At the r²SCAN with semicore states level, an O atom (bonded to 2 In and 1 Ga at 1.89 to 2.09 Å) in amorphous In-Ga oxide (In:Ga = 1:2) (defect-free, quenched sample 5) (remark: such values missed their lab check; a learned potential made the glass) shows a ¹⁷O NMR quadrupolar coupling parameter C_Q of 5.77 MHz.
According to HISS + one-dimensional multiphonon theory with HSE06 coupling, a Ru interstitial defect in 4H-silicon carbide (P6₃mc) (spin-polarized, total moment 1 μB at charge state +1 and 0 μB at charge state 0, not the lowest-energy structure but a metastable one at charge state +1) (remark: one charge is never the lowest (negative U); from an extrapolated curve; other routes probably dominate; depends on where the coupling is taken; such values missed their lab check badly, and real capture can be far faster) has a direct NMP hole capture cross section, 300 K, charge state 0 of 1e-22 cm².
According to DFT (PBEsol), the band of the antisymmetric C-H stretch of CH2 bonded to C and Zn (one mode per cell) at the reacting site after the step O-SiMe3* + ZnEt2 → O-ZnEt* + SiMe3Et (earlier: SiMe3(NMe2) binds at O-H and loses NMe2 as HNMe2) on low-cristobalite SiO₂(101) (single-silanol coverage: 4.9 nm⁻²) (simulation cell of 1.6 nm²) (remark: the product may have lower forms) has an average interatomic distance in the bonds that stretch of 1.107 Å.
At the PBEsol on HSE06 geometries level, Au substituting for Ga in gallium(III) phosphide (GaP) (charge -1, spin 1/2, about Cs symmetry, nucleus: P with 4 Ga at 2.35 to 2.37 Å, 3.84 Å from the atom with the most spin) (remark: the isotropic part lacks core polarization; in a test radical the isotropic part was over 25% off the all-electron value) shows an isotropic ³¹P hyperfine coupling constant of 16.9 MHz and a ³¹P dipolar HFC A_dip (A∥ = A_iso + 2A_dip) of 7.33 MHz.
At the optB88-vdW//rev-vdW-DF2 level, the reaction Al(Me-amd)Cl* → Al(Me-amd)* + Cl* on Al/Cu-terminated θ-CuAl2(101) (Me-amd: N,N'-dimethylacetamidinate) (remark: this method puts whole depositions too far uphill) shows a ΔrE for separately adsorbed species of 0.21 eV.
At the DFT (LDA) level, wurtzite AlN with Zn on 8.33% of the cation sites and Sn on 8.33% of the cation sites (stress-free, one quasi-random Al40Zn4Sn4N48 cell, uniform polarization reversal through the layered hexagonal structure) (remark: not checked against measurements) shows an energy barrier to polarisation reversal, ΔEb of 232.0 meV per formula unit, a reaction energy of polarization switching, E_final − E_initial, without dopant rearrangement of 2.9 meV per formula unit and a half the switched polarization along c of 132.9 μC cm⁻².
According to hybrid DFT (HSE06), Rh on In's site in bixbyite In2O3 (Ia-3) (charge +1, spin 1/2, on the In site with 6 O at a mean 2.18 Å, about Ci symmetry, nucleus: In with 6 O at 2.11 to 2.29 Å, 3.34 Å from the atom with the most spin, mean of 2 alike) (remark: the isotropic part lacks core polarization) has a principal ¹¹⁵In hyperfine coupling constant of smallest magnitude of 67.9 MHz, a principal ¹¹⁵In hyperfine coupling constant of intermediate magnitude of 70.3 MHz and a largest-magnitude principal value of the ¹¹⁵In hyperfine tensor of 88.6 MHz.
At the PBEsol on rescaled r²SCAN geometries level, the F-F pair (F off-centre on a vacant Mo site) in molybdenum (Mo) (Im3̄m) (108-site cell, d = 2.20 Å (sites 2.73 Å apart), no host neighbours in common, CN(F–Mo) = 3 for each F) (remark: the same calculation in r2SCAN missed its lab check on indium's pairs in Cu and Ag; may include binding to the vacancy beside F; the interaction reaches far, so further shells and periodic images may matter) shows an Eb (positive if bound) of 1.456 eV.
According to r²SCAN-D4//ωB97X-D3(BJ), the gas-phase dissociation AsH2(hmds) → AsH(hmds) + H (hmds: bis(trimethylsilyl)amido) (remark: not checked against measurements) has a BDE at 0 K of 2.74 eV.
According to B2GP-PLYP-D3(BJ)//ωB97X-D3(BJ), the gas-phase dissociation BMe2(dmp) → BMe(dmp) + CH3 (dmp: 3-dimethylaminopropyl) (remark: not checked against measurements) has a BDE at 0 K of 3.96 eV.
At the HSE06 ΔSCF on r²SCAN+rVV10 geometries level, a C atom (in CHO2; bonded to H and 2 O) of reacted HCOOH (split into CHO2 (on Hf) and H (on O)) on HfO₂(001) (monoclinic, clean surface) (areal coverage of 0.95 per square nanometer) (remark: not checked against measurements; the surface is metastable, as it has a lower form; other products may be lower; less sure, as electrons probably drifted into a level that the hole pulls down) shows an EB(C 1s) − EB(C 1s of gaseous HCOOH, site bonded to H and 2 O) of -0.69 eV.
At the HSE06 on r²SCAN+rVV10 geometries level, cation-codoped polar orthorhombic HfO₂ containing Ca (3.12% of cation sites) and Mo (3.12% of cation sites) (zero stress, single Hf₃₀CaMoO₆₄ SQS cell, homogeneous polarization switching with polar and spacer layers interchanged) (remark: not checked against measurements; may be too low, as this method's own top may lie elsewhere; another path to the same state is lower) shows an energy barrier to polarisation reversal, ΔEb of 29.0 meV per formula unit.
According to HSE06 on r²SCAN geometries, an extra Y atom in hydrogenated amorphous silicon carbide (SiC:H) with 42% H (q = +1, EF = Eg/2 above the VBM, average of the lowest-energy sites of all cells) (remark: not checked against measurements; the glass is a bond-switching model) has an insertion energy relative to an isolated Y atom of -3.43 eV.
At the r²SCAN+rVV10 level, the WSi₂(110)/w-Al₀.₈₆B₀.₁₄N(0001)/WSi₂(110) heterostructure under short-circuit boundary conditions (8 cation planes thick, ordered alloy with zigzag chains of the rarer cation, tetragonal WSi2 strained to fit the film, single domain, planes counted from the interface that the polarization points away from) (remark: not checked against measurements; an interface reacted) shows a mean Bader charge per cation in cation plane 1 of 2.37 e, a mean Bader charge per cation in cation plane 2 of 2.37 e, a mean Bader charge per cation in cation plane 3 of 2.36 e, a mean Bader charge per cation in cation plane 4 of 2.36 e, a mean Bader charge per cation in cation plane 5 of 2.36 e and a mean Bader charge per cation in cation plane 6 of 2.36 e.
According to harmonic transition-state theory on RPBE//rev-vdW-DF2, the reaction Ir(C2H4)2(acac)* → Ir(C2H4)2* + acac* on Ir(111) precovered with 6.2 CH3 per nm² (1.61 nm² cell, acac: acetylacetonate) (remark: may be too fast, as any rise to the separated fragments isn't counted) has a log₁₀ of the reaction probability per gas-surface collision at 300 °C, without blocking by the layer of -52.4.
According to CCSD(T)//ωB97X-D3(BJ), the gas-phase dissociative electron attachment e⁻ + TiF4(NCMe) → TiF4⁻ + MeCN (NCMe: acetonitrile) (remark: not checked against measurements; some of this molecule's thresholds have a large triples correction) has a thermochemical reaction threshold ΔE(0 K) of -1.07 eV.